1. O monomer on Al(110): transition-state theory on PBEsol with r2SCAN+rVV10's prefactor (remark: the same calculation in r2SCAN+rVV10 missed its lab check on barriers) k_hop per path along the easiest direction (T = 25 °C) 0.37 s⁻¹, k_hop per path along the easiest direction (T = 100 °C) 180 s⁻¹, k_hop per path along the easiest direction (T = 250 °C) 220000 s⁻¹, k_hop per path along the easiest direction (T = 400 °C) 1.1e+07 s⁻¹
2. a single Zr adatom on monolayer MoSe2: transition-state theory on PBEsol with r2SCAN+rVV10's prefactor (remark: the same calculation in r2SCAN+rVV10 missed its lab check on barriers; a closer site of lower spin may have been missed; the adatom is metastable, as it's lower once it enters or rearranges the surface) k_hop per path along the easiest direction (T = 25 °C) 41 s⁻¹, k_hop per path along the easiest direction (T = 100 °C) 7800 s⁻¹, k_hop per path along the easiest direction (T = 250 °C) 3.1e+06 s⁻¹, k_hop per path along the easiest direction (T = 400 °C) 8.6e+07 s⁻¹
3. In monomer on Ir(111): transition-state theory on RPBE with r2SCAN+rVV10's prefactor (remark: the same calculation in r2SCAN+rVV10 missed its lab check on barriers; only a scale, as the barrier is under 3 kT) k_hop per path along the easiest direction (T = 25 °C) 3.5e+11 s⁻¹, k_hop per path along the easiest direction (T = 100 °C) 4.5e+11 s⁻¹, k_hop per path along the easiest direction (T = 250 °C) 5.8e+11 s⁻¹, k_hop per path along the easiest direction (T = 400 °C) 6.8e+11 s⁻¹
4. one adsorbed Bi atom on the bare (110) surface of GaAs: transition-state theory on PBEsol with r2SCAN+rVV10's prefactor (remark: the same calculation in r2SCAN+rVV10 missed its lab check on barriers) k_hop per path along the easiest direction (T = 25 °C) 1.9e+07 s⁻¹, k_hop per path along the easiest direction (T = 100 °C) 1.9e+08 s⁻¹, k_hop per path along the easiest direction (T = 250 °C) 2.4e+09 s⁻¹, k_hop per path along the easiest direction (T = 400 °C) 1e+10 s⁻¹
5. Zr monomer on Cu(111): transition-state theory on r2SCAN+rVV10 (remark: this method missed its lab check on barriers; functionals disagree on its spin; only a scale, as the barrier is under 3 kT) k_hop per path along the easiest direction (T = 25 °C) 9.1e+11 s⁻¹, k_hop per path along the easiest direction (T = 100 °C) 1e+12 s⁻¹, k_hop per path along the easiest direction (T = 250 °C) 1.1e+12 s⁻¹, k_hop per path along the easiest direction (T = 400 °C) 1.2e+12 s⁻¹
6. Ag adatom on single-layer 1T-ZrS₂: transition-state theory on rev-vdW-DF2 with r2SCAN+rVV10's prefactor (remark: the same calculation in r2SCAN+rVV10 missed its lab check on barriers; only a scale, as the barrier is under 3 kT) k_hop per path along the easiest direction (T = 400 °C) 1.3e+11 s⁻¹
7. single W adatom on Ta(110) with Ru in a quarter of its top layer: transition-state theory on RPBE with r2SCAN+rVV10's prefactor (remark: not checked against measurements; the added element's arrangement is assumed) k_hop per path along the easiest direction (T = 25 °C) 1.6e-14 s⁻¹, k_hop per path along the easiest direction (T = 100 °C) 3.1e-09 s⁻¹, k_hop per path along the easiest direction (T = 250 °C) 0.0034 s⁻¹, k_hop per path along the easiest direction (T = 400 °C) 7.7 s⁻¹
8. a single Pt adatom on Mg(0001): transition-state theory on r2SCAN+rVV10 (remark: this method missed its lab check on barriers; the search for paths was incomplete; the adatom is metastable, as it's lower once it enters or rearranges the surface; a saddle lies slightly off the traced path; the prefactor is assumed, and may be tenfold off) k_hop per path along the easiest direction (T = 25 °C) 2.8e+09 s⁻¹, k_hop per path along the easiest direction (T = 100 °C) 1.6e+10 s⁻¹, k_hop per path along the easiest direction (T = 250 °C) 1.3e+11 s⁻¹, k_hop per path along the easiest direction (T = 400 °C) 4.6e+11 s⁻¹
9. F monomer on Mo(100): transition-state theory on r2SCAN+rVV10 with PBEsol's prefactor (remark: this method missed its lab check on barriers; the slab's magnetism may be an artefact; only a scale, as the barrier is under 3 kT) k_hop per path along the easiest direction (T = 400 °C) 3.4e+11 s⁻¹
10. a single In adatom on bare monoclinic ZrO2(-111): transition-state theory on HSE06//r2SCAN+rVV10 with r2SCAN+rVV10's prefactor (remark: the same calculation in r2SCAN+rVV10 missed its lab check on barriers) k_hop per path along the easiest direction (T = 25 °C) 4.1e+07 s⁻¹, k_hop per path along the easiest direction (T = 100 °C) 3.7e+08 s⁻¹, k_hop per path along the easiest direction (T = 250 °C) 4.6e+09 s⁻¹, k_hop per path along the easiest direction (T = 400 °C) 1.8e+10 s⁻¹
11. H monomer on Au(111): transition-state theory on RPBE with r2SCAN+rVV10's prefactor (remark: the same calculation in r2SCAN+rVV10 missed its lab check on barriers; only a scale, as the barrier is under 3 kT) k_hop per path along the easiest direction (T = 25 °C) 1.9e+12 s⁻¹, k_hop per path along the easiest direction (T = 100 °C) 2.7e+12 s⁻¹, k_hop per path along the easiest direction (T = 250 °C) 4.1e+12 s⁻¹, k_hop per path along the easiest direction (T = 400 °C) 5.1e+12 s⁻¹
12. a single Pt adatom on monolayer 1T-PtSe2: transition-state theory on r2SCAN+rVV10 (remark: this method missed its lab check on barriers; only a scale, as the barrier is under 3 kT) k_hop per path along the easiest direction (T = 100 °C) 7.6e+10 s⁻¹, k_hop per path along the easiest direction (T = 250 °C) 1.7e+11 s⁻¹, k_hop per path along the easiest direction (T = 400 °C) 2.7e+11 s⁻¹
13. Zn monomer on Nb(110): transition-state theory on r2SCAN+rVV10 (remark: this method missed its lab check on barriers) k_hop per path along the easiest direction (T = 25 °C) 5.4e+09 s⁻¹, k_hop per path along the easiest direction (T = 100 °C) 1.6e+10 s⁻¹, k_hop per path along the easiest direction (T = 250 °C) 5.8e+10 s⁻¹
14. a single Sn adatom on Si(111), with one Cl on each top Si atom: transition-state theory on rev-vdW-DF2 with r2SCAN+rVV10's prefactor (remark: the same calculation in r2SCAN+rVV10 missed its lab check on barriers; the adatom is metastable, as it's lower once it enters or rearranges the surface) k_hop per path along the easiest direction (T = 25 °C) 5200 s⁻¹, k_hop per path along the easiest direction (T = 100 °C) 300000 s⁻¹, k_hop per path along the easiest direction (T = 250 °C) 3.1e+07 s⁻¹, k_hop per path along the easiest direction (T = 400 °C) 4.1e+08 s⁻¹
15. a single Co adatom on one layer of pseudomorphic Au on Ru(0001): transition-state theory on PBEsol with r2SCAN+rVV10's prefactor (remark: not checked against measurements; the added element's arrangement is assumed) k_hop per path along the easiest direction (T = 25 °C) 5.5e+10 s⁻¹, k_hop per path along the easiest direction (T = 100 °C) 1.2e+11 s⁻¹
16. P monomer on Ti(0001): transition-state theory on r2SCAN+rVV10 with PBEsol's prefactor (remark: this method missed its lab check on barriers) k_hop per path along the easiest direction (T = 25 °C) 4.4e+08 s⁻¹, k_hop per path along the easiest direction (T = 100 °C) 3.1e+09 s⁻¹, k_hop per path along the easiest direction (T = 250 °C) 2.8e+10 s⁻¹, k_hop per path along the easiest direction (T = 400 °C) 9.6e+10 s⁻¹
17. a single Nb adatom on monolayer WSe2: transition-state theory on rev-vdW-DF2 with r2SCAN+rVV10's prefactor (remark: the same calculation in r2SCAN+rVV10 missed its lab check on barriers; a closer site of lower spin may have been missed; the adatom is metastable, as it's lower once it enters or rearranges the surface) k_hop per path along the easiest direction (T = 25 °C) 3100 s⁻¹, k_hop per path along the easiest direction (T = 100 °C) 250000 s⁻¹, k_hop per path along the easiest direction (T = 250 °C) 3.7e+07 s⁻¹, k_hop per path along the easiest direction (T = 400 °C) 6e+08 s⁻¹
18. isolated In atom on 2×1-reconstructed Ge(100) with each dimer atom capped by one H: transition-state theory on r2SCAN+rVV10 (remark: this method missed its lab check on barriers; may depend on the cell and k-mesh) k_hop per path along the easiest direction (T = 25 °C) 3.9e+08 s⁻¹, k_hop per path along the easiest direction (T = 100 °C) 1.8e+09 s⁻¹, k_hop per path along the easiest direction (T = 250 °C) 1e+10 s⁻¹, k_hop per path along the easiest direction (T = 400 °C) 2.6e+10 s⁻¹
19. one adsorbed H atom on the bare (100) surface of TiC: transition-state theory on rev-vdW-DF2 with r2SCAN+rVV10's prefactor (remark: the same calculation in r2SCAN+rVV10 missed its lab check on barriers) k_hop per path along the easiest direction (T = 25 °C) 9.3e-05 s⁻¹, k_hop per path along the easiest direction (T = 100 °C) 0.17 s⁻¹, k_hop per path along the easiest direction (T = 250 °C) 800 s⁻¹, k_hop per path along the easiest direction (T = 400 °C) 87000 s⁻¹
20. single Ti adatom on bare TiN(111), ending in Ti: transition-state theory on RPBE with rev-vdW-DF2's prefactor (remark: the same calculation in r2SCAN+rVV10 missed its lab check on barriers; the program warned about an electronic state; the slab's magnetism may be an artefact; only a scale, as the barrier is under 3 kT) k_hop per path along the easiest direction (T = 250 °C) 2.6e+11 s⁻¹, k_hop per path along the easiest direction (T = 400 °C) 4.3e+11 s⁻¹
21. single N atom on pristine α-Al₂O₃(0001): transition-state theory on rev-vdW-DF2 (remark: the same calculation in r2SCAN+rVV10 missed its lab check on barriers; assumes that the spin changes freely along the path; the prefactor is assumed, and may be tenfold off) k_hop per path along the easiest direction (T = 25 °C) 7.9e-08 s⁻¹, k_hop per path along the easiest direction (T = 100 °C) 0.00099 s⁻¹, k_hop per path along the easiest direction (T = 250 °C) 50 s⁻¹, k_hop per path along the easiest direction (T = 400 °C) 22000 s⁻¹
22. a single Au adatom on Re(0001): transition-state theory on RPBE with r2SCAN+rVV10's prefactor (remark: the same calculation in r2SCAN+rVV10 missed its lab check on barriers) k_hop per path along the easiest direction (T = 25 °C) 1.3e+09 s⁻¹, k_hop per path along the easiest direction (T = 100 °C) 5.3e+09 s⁻¹, k_hop per path along the easiest direction (T = 250 °C) 2.7e+10 s⁻¹, k_hop per path along the easiest direction (T = 400 °C) 6.5e+10 s⁻¹
23. a single Y adatom on bare MgO(100): transition-state theory on HSE06//r2SCAN+rVV10 with r2SCAN+rVV10's prefactor (remark: the same calculation in r2SCAN+rVV10 missed its lab check on barriers) k_hop per path along the easiest direction (T = 25 °C) 0.30 s⁻¹, k_hop per path along the easiest direction (T = 100 °C) 110 s⁻¹, k_hop per path along the easiest direction (T = 250 °C) 89000 s⁻¹, k_hop per path along the easiest direction (T = 400 °C) 3.7e+06 s⁻¹
24. a single Ti adatom on W(110) under 3% of biaxial compression: transition-state theory on PBEsol with r2SCAN+rVV10's prefactor (remark: not checked against measurements) k_hop per path along the easiest direction (T = 25 °C) 70000 s⁻¹, k_hop per path along the easiest direction (T = 100 °C) 2.4e+06 s⁻¹, k_hop per path along the easiest direction (T = 250 °C) 1.4e+08 s⁻¹, k_hop per path along the easiest direction (T = 400 °C) 1.3e+09 s⁻¹